First-principles data

Within rev-vdW-DF2, an ordered monolayer of the aminosilane C8H21NSi (O-H* + R-SiMe2(NMe2) → O-SiMe2R* + HNMe2, R = butyl) on 4H-SiC(0001) surface with 1 ML OH (one per outermost Si atom) (areal density 2.44 nm⁻², 1-molecule supercell) (remark: this kind of calculation missed its lab check; on the hexagonally stacked one of this polytype's two terraces; such changes were mostly too negative; the uncoated slab has two close forms, which differ in work function) is found to have a vacuum level shift ΔE_vac on coating, excluding band bending of -0.26 eV.
Within rev-vdW-DF2, an individual sodium atom adsorbed on Si(111) whose outermost atoms are each terminated by one hydrogen atom (remark: the same calculation in r2SCAN+rVV10 missed its lab check on barriers) is found to have an Ed (hopping, easiest direction) of 0.151 eV.
Within HSE06 ΔSCF on r2SCAN+rVV10 geometries, an O atom (bonded to C, and to 2 Hf of the surface) of intact adsorbed Cr(CO)6 on hydroxylated monoclinic HfO2(-111), with 2.3 terminal OH and 2.3 bridging OH per nm² (coverage 0.76 per nm²) (remark: its lab check passed, but had no case like this; a bond of the surface opens; less sure, as electrons probably drifted into a level that the hole pulls down) is found to have an O 1s BE (vs. E_vac of the adsorbate-free surface, one-point calibration to experiment) of 536.75 eV and an O 1s chemical shift referenced to the substrate's own O 1s line of 1.56 eV.
C replacing As in ordered AlSb0.75As0.25 [P-43m] (atomically ordered alloy) was studied in HSE06 hybrid DFT (remark: spin-orbit coupling matters here, and is left out; may be too deep; not checked against measurements), where its transition level ε(0/1-) measured from the VBM equals 0.14 eV and its transition level ε(0/1-) measured down from the CBM equals 1.28 eV.
Within DFT (PBEsol), S diffusion along the coincidence interface of Cu(111) with C-terminated 3C-SiC(-1-1-1) (13:9 surface unit cells, twist angle 13.9°, in-plane strain in SiC of -1.4% and -1.4%) (remark: the same calculation in r2SCAN missed its lab check; an idealized interface; may depend on the cell's width) is found to have a S_Cu–V_Cu pair migration barrier along [-101] of 1.61 eV and a S_Cu–V_Cu pair migration barrier along [1-21] of 1.61 eV.
Within r2SCAN-D4/SMD//B3LYP-D4 with no outer waters, the aqueous conversion of [WO3(C2H3NO2)]²⁻ (distorted trigonal bipyramidal, singlet, ligand bound by 1 O on N and 1 carbonyl O) to [WO3(C2H3NO2)(H2O)]²⁻ (octahedral, singlet, ligand bound by 1 O on N and 1 carbonyl O) (balanced by liquid water; ligand, in any protonation state: acetohydroxamate) (remark: not checked against measurements) is found to have a standard-state Gibbs free energy change (25 °C) of 13.5 kJ/mol.
Within ωB97M-V//ωB97X-D3(BJ), the gas-phase oxidative addition Ru(CH2CHCH2)2 + N2H4 → Ru(CH2CHCH2)2(NH2)2 (remark: this method missed its lab check on activation energies; spin-contaminated) is found to have a singlet TS enthalpy at 298 K with respect to the isolated reactants (step 2 of 2) of 27.2 kJ/mol.
Within PBE0-D3(BJ)//ωB97X-D3(BJ), the product complex of the gas-phase ligand exchange Hf(N(CH3)2)4 + Al(CH3)2Cl → Hf(N(CH3)2)3Cl + Al(N(CH3)2)(CH3)2 (spin singlet) (remark: not checked against measurements) is found to have a H(298 K) − ΣH(free reactants, 298 K) of -208.1 kJ/mol.
Within r2SCAN meta-GGA, an O atom (bonded to 3 Ga; 2.88 Å from the defect) at interstitial H (charge +1; as a hydroxyl; nearest metals Ga at 2.4 Å, Ga at 2.4 Å, Ga at 2.8 Å, Zn at 2.9 Å and Ga at 3.0 Å) in amorphous multicomponent oxide with In, Ga and Zn cations in a mole ratio of 1:4:1 (remark: such values missed their lab check; a learned potential made the glass) is found to have an oxygen-17 quadrupolar coupling C_Q of 5.80 MHz and an asymmetry parameter η of the electric field gradient tensor of 0.39.
Within optB88-vdW//rev-vdW-DF2, SiCl4 adsorbed on Si-terminated NiSi2(111) precovered with 15.6 Ni per nm² (1.15 nm² cell) (remark: the same calculation in rev-vdW-DF2 missed its lab check on clean surfaces; it binds differently on the clean surface) is found to have a ΔE_ads relative to the clean surface (positive = weaker adsorption) of -0.37 eV.
P replacing Si next to the O interstitial in β-silicon nitride [P6_3/m] (net spin moment: 0 μB for charge +1, 1 μB for charge 0, metastable defect configuration for charge +1) was studied in HSE06 hybrid DFT (remark: it has rearranged away from the named sites; the pair isn't bound at some charges; the carrier changes its orbital on the way; one vibration describes it poorly; such barriers missed their lab check, and real ones can be far lower), where its classical hole-capture energy barrier from the crossing of the configuration-coordinate curves, initial charge 0 equals 0.59 eV.
ZrO2, polar orthorhombic phase (Pca21) ((101) orientation, 0% biaxial strain, uniform P reversal, SA pathway (O across the cation planes) via Pbcm) was studied in HSE06 on r2SCAN+rVV10 geometries, where its computed Eg (at the transition state) equals 5.51 eV.
cyclopentadiene adsorbed on Ir(100) was studied in rev-vdW-DF2 (remark: this method missed its lab check on binding energies), where its adsorption Gibbs free energy ΔG_ads(T, p) at T = 200 °C and p = 10 Pa, harmonic approximation equals -1.63 eV, its adsorption Gibbs free energy ΔG_ads(T, p) at T = 300 °C and p = 10 Pa, harmonic approximation equals -1.34 eV and its adsorption Gibbs free energy ΔG_ads(T, p) at T = 400 °C and p = 10 Pa, harmonic approximation equals -1.05 eV.
An F atom (in C4F4; bonded to C; one of 2 alike) of reacted hexafluorobutadiene (split into C4F4 (on Mo) and 2 × F (on Mo)) on uncovered (110) face of molybdenum (θ = 0.89 nm⁻²) was studied in r2SCAN ΔSCF on r2SCAN+rVV10 geometries (remark: not checked against measurements; other products may be lower), where its core-level F 1s binding-energy shift (relative to F bonded to C in gaseous C4F6, a weighted mean over 6 such atoms, after adding the adsorbate-free surface's work function) equals -3.56 eV, its initial-state part of the F 1s shift (relative to F bonded to C in gaseous C4F6, a weighted mean over 6 such atoms, after adding the adsorbate-free surface's work function) equals -0.97 eV and its final-state (screening) part of the F 1s shift (relative to F bonded to C in gaseous C4F6, a weighted mean over 6 such atoms, after adding the adsorbate-free surface's work function) equals -2.59 eV.
diffusion of the Si self-interstitial along the Σ11 (113)[1-10] symmetric tilt grain boundary in fluorite CoSi2 was studied in RPBE (remark: not checked against measurements; may depend on the cell's width; the defect's lowest form includes an antisite, and might come apart), where its migration barrier in the easiest direction minus the bulk's, plus the segregation energy equals -1.63 eV.
A Si atom (bonded to 3 C and Cl) of intact adsorbed SiMe3Cl on pristine (010) facet of β-phase Ga2O3 (θ = 0.73 nm⁻²) was studied in PBEsol ΔSCF on r2SCAN+rVV10 geometries (remark: not checked against measurements; the surface is metastable, as it has a lower form; at best metastable, as a reacted form is lower), where its Si 2p3/2 binding energy shift relative to Si bonded to 3 C and one Cl in gas-phase SiMe3Cl equals 0.70 eV.
Within PBE0-D3(BJ)/SMD//B3LYP-D4, Si–O bond scission in Si(CH3)F2–OSiH3 (low-k SiCOH cluster model) by HF together with H3O⁺ in water (3 extra explicit H2O, [preassociated etchant] = 1 M, associative mechanism) (remark: this method missed its lab check) is found to have a maximum Gibbs energy rise from the reactants or any minimum to a later transition state at 25 °C of 70.6 kJ/mol and a log10 of the pseudo-first-order Eyring rate constant per bond in s⁻¹ at 25 °C and 1 mol/L preassociated etchant of 0.4.
Within rev-vdW-DF2, the band of the Si-O stretch of OH bonded to Hf and Si (one mode per cell) at the reacting site after the step O-HfCl3* + H2Se → O-HfCl2(SeH)* + HCl (earlier: HfCl4 binds at O-H and loses Cl as HCl) on SiO2(101) (α-cristobalite, 4.9 single silanols/nm²) (cell covering 1.6 square nanometres) (remark: not checked against measurements; the product may have lower forms) is found to have an IIR per cell (E ⊥ surface) of 50 km/mol.
Pd replacing Si in zinc-blende Si0.5Ge0.5 (an ordered alloy, charge -1, spin 1/2, about C1 symmetry, nucleus: Ge with 3 Si at 2.38 to 2.41 Å and 1 Pd at 2.42 Å, 2.42 Å from the atom with the most spin) was studied in HSE06 hybrid DFT (remark: not the lowest state that a search found; the ground state is unsure; sensitive to the k-mesh; rough, as it's sensitive to the k-mesh; the isotropic part lacks core polarization), where its ⁷³Ge Fermi contact hyperfine interaction equals -103 MHz and its uniaxial part (A∥ − A_iso)/2 of the Ge-73 hyperfine tensor equals -9.86 MHz.
The ligand transfer F* + BCl3 → Cl* + BFCl2, which hands Cl to a top Al atom (originally bonded to 2 O and 2 F) on fluorinated α-Al2O3(0001), with 10.2 F per nm² (1.37 nm² cell) was studied in rev-vdW-DF2//r2SCAN+rVV10 (remark: r2SCAN+rVV10 missed its lab check on barriers; a lower path may exist; a more strongly bound state lies off this path; the starting site has a lower form), where its highest overall barrier between any state and a later state, with the desorption step counted equals 0.19 eV.
Se replacing N in wurtzite indium(III) nitride (chemical potentials referenced to the elemental phases) was studied in rev-vdW-DF2 with HSE06 band edges (remark: an unsure finite-size correction; not converged with the cell's size; not checked against measurements), where its defect formation energy at mid-gap equals -0.89 eV and its favored charge state for the Fermi level at the gap center equals 1 e.
Within HSE06 hybrid DFT, a missing Ga atom next to the F interstitial in wurtzite gallium(III) nitride (μ_tot(q = -1) = 1 μB, μ_tot(q = -2) = 0 μB) (remark: such energies were too low in their lab check) is found to have a vertical emission energy for recombination of a conduction band electron with the defect in charge state -1 of 0.58 eV, a vertical optical ionization energy, electron to the conduction band, initial charge state -2 of 1.83 eV, a vertical photoluminescence energy for hole capture at charge -2 of 1.39 eV and a vertical excitation energy from the VBM to the defect level, initial charge state -1 of 2.63 eV.
an In dangling bond (backed by two As and one O) near the interface of Al2O3 on In-terminated InAs(001) (0.7 Å into the InAs from interface 2, the lower cation-terminated (001) face of InAs against Al2O3, total charge 0, reaction: among the atoms of In• + HF, a step that breaks In-As and F-H and forms In-O, In-H and Al-F) was studied in r2SCAN+rVV10 (remark: one path at one site in one model; a more direct path may be much lower; not checked against measurements), where its forward barrier height equals 0.07 eV.
an individual Sn atom on an uncovered AlN(10-10) substrate was studied in transition-state theory on rev-vdW-DF2 with r2SCAN+rVV10's prefactor (remark: the same calculation in r2SCAN+rVV10 missed its lab check on barriers; assumes that the spin changes freely along the path), where its single-path hopping rate in the most favorable direction at 25 °C equals 2.4e+08 s⁻¹, its single-path hopping rate in the most favorable direction at 100 °C equals 1.6e+09 s⁻¹, its single-path hopping rate in the most favorable direction at 250 °C equals 1.4e+10 s⁻¹ and its single-path hopping rate in the most favorable direction at 400 °C equals 4.8e+10 s⁻¹.